Si3H (space group P-3m1) / rev-vdW-DF2 / formation energy 0.04 eV per atom